When C14H12BBrF4O2 in P-1, triclinic is calculated with r2SCAN+rVV10, the density of states effective mass for electrons is 11 m_0, the Nc at room temperature is 9.8e+20 cm⁻³, the gap to the next-higher conduction band is 0.00 eV, the effective hole mass is 9.5 m_0, the density of states effective mass of holes is 9.1 m_0 and the effective density of states in the valence band at room temperature is 6.9e+20 cm⁻³.
We ran DFT-r2SCAN on LiAg2PS4 in I-4 and found that its density of states effective mass for electrons is 0.35 m_0, its Nc at room temperature is 5.1e+18 cm⁻³, its gap to the next-higher conduction band is 0.54 eV, its effective hole mass is 1.2 m_0, its density of states effective mass of holes is 2.8 m_0 and its effective density of states in the valence band at room temperature is 1.2e+20 cm⁻³.